First-principles data

Q: What does r2SCAN (VASP) give for Pd on Al's site at the antiphase boundary on (111) in cubic scandium trialuminide (Al3Sc) (Pm-3m) (with a shift of 1/2[1-10])?
A: The relaxation volume (far from the fault) is -1.5 Å³.

Q: What does DFT-r2SCAN give for Ni on W's site in W (Im-3m) (remark: the same calculation in PBEsol missed its lab check)?
A: The relaxation volume is -4.0 Å³, the slope of the formation energy with tensile biaxial strain in the (110) plane is 96 meV/% and the slope of the formation energy with tensile strain under uniaxial stress along [100] is 38 meV/%.

Task: estimate the DD-r2SCAN result for Fe_{La} in hexagonal lanthanum(III) oxide (in its lowest form at each charge) (remark: not checked against measurements).
Answer: relaxation volume (charge +2, Fermi level at the valence band top) -1.1 Å³ and relaxation volume (charge +2, Fermi level at the conduction band bottom) -0.1 Å³

Task: estimate the RPBE result for Cr_{Al} in C16 copper dialuminide (remark: not checked against measurements).
Answer: relaxation volume -1.9 Å³, local moment on the solute 3.3 μB, change in the total moment from the defect 3.5 μB, slope of the formation energy with tensile biaxial strain in the (001) plane -13 meV/% and slope of the formation energy with tensile strain under uniaxial stress along [100] -4 meV/%

Q: What does DFT-HSE06 give for Ge_{Si}-v_{Si} in 4H-carborundum (P63mc) (in the lowest form on its migration path) (remark: a rival form or path lies close; the pair may not be bound; not checked against measurements)?
A: The relaxation volume (charge 0) is -6.2 Å³.

Q: What does DFT-HSE06 give for B_{Si} in low quartz (silicon dioxide) (in its lowest form at each charge) (remark: not checked against measurements)?
A: The relaxation volume (charge 0) is -5.9 Å³.

Q: What does DFT-r2SCAN give for Cu on Zr's site in monoclinic ZrO2 (P21/c) (in its lowest form at each charge) (remark: the spin is unsure; not checked against measurements)?
A: The relaxation volume (charge -1, Fermi level at the valence band top) is -1.6 Å³, the relaxation volume (charge -1, Fermi level at the conduction band bottom) is -1.7 Å³, the slope of the formation energy with tensile biaxial strain in the (001) plane (charge -1, Fermi level at the valence band top) is -18 meV/% and the slope of the formation energy with tensile strain under uniaxial stress along [100] (charge -1, Fermi level at the valence band top) is 4 meV/%.

Q: What does DFT-HSE06 give for C_{N}-H_{i} in β-trisilicon tetranitride (in its lowest form at each charge) (remark: the pair may not be bound; not checked against measurements)?
A: The relaxation volume (charge -2, Fermi level at the valence band top) is 7.9 Å³, the relaxation volume (charge -2, Fermi level at the conduction band bottom) is 3.4 Å³, the slope of the formation energy with tensile biaxial strain in the (001) plane (charge -2, Fermi level at the valence band top) is -220 meV/%, the slope of the formation energy with tensile strain under uniaxial stress along [100] (charge -2, Fermi level at the valence band top, minimum over orientations) is -136 meV/% and the slope of the formation energy with tensile strain under uniaxial stress along [100] (charge -2, Fermi level at the valence band top, maximum over orientations) is 15 meV/%.